Simulation summary

Crystal	Symmetry	Method	Result
Mg₂CdZnO₄	C2/m	DFT (PBEsol)	min. optical phonon freq. at Γ (imag. as negative) 114.9 1/cm; relative permittivity εr (electronic contribution, averaged over directions) 4.369; mean long-wavelength refractive index 2.090
Ga₃Al₂P₅	R3m	DFT (LDA)	hole eff. mass (directional harmonic avg.) 0.253 m_0
GaPSe₄	I4̄	DFT (PBE)	electron band mass 0.80 m_0
BiTaTe₄	P6̄m2	TPSS	calculated VBM–CBM gap 0.00 eV